Within rev-vdW-DF2, AuTlAsCl (P3m1, #156) is found to have a N(E) within ~0.2 eV of EF of 0.556 states/eV per atom and an average Fermi velocity of 3.054 10⁵ m/s.

PdPtP (P-62m) was studied in DFT-LDA, where its N(E) within ~0.2 eV of EF equals 0.574 states/eV per atom.

BaIr2B2 (I4/mmm, #139) was studied in r2SCAN meta-GGA, where its N(E) within ~0.2 eV of EF equals 0.234 states/eV per atom.

Co2PdNi2 (R-3m, #166) (at 10 GPa) was studied in DFT (PBE), where its N(E) within ~0.2 eV of EF equals 1.167 states/eV per atom, its degree of spin polarisation around EF equals -72.07 % and its largest single-site spin moment (m_max) equals 1.725 Bohr magnetons.